Computed values

tetragonal Ta2AgO6 [P4/mmm] by HSE06 → theoretical band-gap energy 0.00 eV
rhombohedral MgY2GeO6 [R-3] by HSE06 → theoretical band-gap energy 6.76 eV
KEu(SO4)2 [P-1] by HSE06 → theoretical band-gap energy 2.74 eV
Cu3PO4 [I-42m] by r2SCAN → theoretical band-gap energy 0.00 eV